First-principles data

WSeTe in P-3m1, +2% biaxial strain in the (0001) plane by SevenNet-0+D3(BJ) (machine-learned potential) (remark: without LO-TO splitting) => maximum zone-center phonon frequency (no LO-TO splitting) 235 cm^-1
Ca$_{3}$SiTe in P$\bar{6}$m2 by PBEsol => bulk elastic modulus 37 GPa
ordered In$_{0.75}$Al$_{0.25}$P$_{0.75}$As$_{0.25}$ in Pm by SCAN => theoretical energy band gap 1.1 eV
RhNiCuAl3 in Amm2 by SCAN (remark: doubtful: it includes the strain energy of another functional's geometry) => enthalpy of formation -0.8 eV per atom